Crystal & Theory & Remark & Migration barrier of the pair of substitutional Nb and a vacancy on Ir sites (along [1-10]) [eV] & Migration barrier of the pair of substitutional Nb and a vacancy on Ir sites (along [33-2]) [eV] \\
\hline
Nb diffusion along the Σ11 (113)[1-10] symmetric tilt grain boundary in fcc Ir & RPBE & the same calculation in r2SCAN missed its lab check & 1.38 & 2.36 \\